Simulation summary

Zn2HgCdS4 (space group P3m1) | TM | calculated smallest direct gap 0.850 eV